{"formula": "Zr5AgSn3(10-11)", "sg": "P63/mcm", "xc": "r2SCAN", "E_surf [J/m2]": 1.55}
{"formula": "ZnRuO4(131)", "sg": "Cmmm", "xc": "r2SCAN", "E_surf [J/m2]": 0.68}
{"formula": "Ta4NiGa(201)", "sg": "P4/nbm", "case": "ISPIN = 1", "xc": "r2SCAN", "E_surf [J/m2]": 2.85}
{"formula": "CaPtSi3(100)", "sg": "I4mm", "xc": "r2SCAN", "E_surf [J/m2]": 0.99}
{"formula": "LiGeCl3(10-14)", "sg": "R3c", "xc": "r²SCAN+rVV10", "E_surf [J/m2]": 0.24}
{"formula": "chalcopyrite LiInTe2", "sg": "I-42d", "case": "(102) surface", "xc": "r2SCAN", "E_surf [J/m2]": 0.36}
{"formula": "Mn5O8(110)", "sg": "C2/m", "xc": "r2SCAN", "E_surf [J/m2]": 1.10}
{"formula": "MnGa6(001)", "sg": "P21/m", "xc": "r2SCAN", "E_surf [J/m2]": 0.70}
{"formula": "antiperovskite MgCo3C(110)", "sg": "Pm-3m", "xc": "r2SCAN", "E_surf [J/m2]": 2.32}
{"formula": "HfZrC(110)", "sg": "Imma", "xc": "r2SCAN", "E_surf [J/m2]": 1.93}
{"formula": "ErCo3Ga2(20-21)", "sg": "P6/mmm", "xc": "r2SCAN", "E_surf [J/m2]": 1.72}
{"formula": "Cs3InO3(001)", "sg": "P21/c", "xc": "r2SCAN", "E_surf [J/m2]": 0.29}
{"formula": "BaGa2GeSe6", "sg": "P1", "case": "(010) surface", "xc": "r2SCAN", "E_surf [J/m2]": 0.35}
{"formula": "zinc-blende cadmium selenide(211)", "sg": "F-43m", "xc": "r2SCAN", "E_surf [J/m2]": 0.52}
{"formula": "CsLiSO3·2H2O", "sg": "Cm", "case": "(010) surface", "xc": "r2SCAN", "E_surf [J/m2]": 0.43}
{"formula": "V2Cr2C3(130)", "sg": "Cmcm", "xc": "r2SCAN", "E_surf [J/m2]": 1.92}
{"formula": "Ti4AlN2(023)", "sg": "Cmcm", "xc": "r2SCAN", "E_surf [J/m2]": 2.06}
{"formula": "CoNi(0001)", "sg": "P-6m2", "xc": "r2SCAN", "E_surf [J/m2]": 2.26}
{"formula": "Ag4Hg3Sn2Se9", "sg": "P1", "case": "(010) surface", "xc": "r²SCAN+rVV10", "remark": "perhaps lowered by a distortion", "E_surf [J/m2]": 0.37}
{"formula": "PtSbS", "sg": "P213", "case": "(100) surface", "xc": "r2SCAN", "E_surf [J/m2]": 0.37}
{"formula": "C15 HfCo2(110)", "xc": "r2SCAN", "E_surf [J/m2]": 2.63}
{"formula": "ThHg2Sn", "sg": "P4/mmm", "case": "(110) surface", "xc": "r2SCAN", "E_surf [J/m2]": 0.86}
{"formula": "TaNbTc2(311)", "sg": "Fm-3m", "xc": "r2SCAN", "E_surf [J/m2]": 3.42}
{"formula": "Cd3ZnTe4(110)", "sg": "I-42m", "xc": "r²SCAN+rVV10", "E_surf [J/m2]": 0.39}
{"formula": "silica(110)", "sg": "C2/m", "xc": "r2SCAN", "remark": "may be polar", "E_surf [J/m2]": 1.38, "lab value": "SiO2 (phase not stated): mean surface energy = 0.3 J/m²"}
{"formula": "Mn2Fe5Al", "sg": "P4/mmm", "case": "(112) surface", "xc": "r2SCAN", "E_surf [J/m2]": 2.21}
{"formula": "ScNiSn(100)", "sg": "Pnma", "case": "ISPIN = 1", "xc": "r2SCAN", "E_surf [J/m2]": 1.43}
{"formula": "Zr2ZnIn3(131)", "sg": "Cmmm", "xc": "r2SCAN", "E_surf [J/m2]": 1.19}
{"formula": "L12 Fe3Ni(110)", "sg": "Pm-3m", "xc": "r2SCAN", "E_surf [J/m2]": 2.38}
{"formula": "half-Heusler ZrPtPb(100)", "xc": "r2SCAN", "E_surf [J/m2]": 1.65}
{"formula": "Co2GaAl(102)", "sg": "P4/mmm", "xc": "r2SCAN", "E_surf [J/m2]": 2.00}
{"formula": "cubic BaSnO3", "sg": "Pm-3m", "case": "(110) surface", "xc": "r²SCAN+rVV10", "E_surf [J/m2]": 1.68}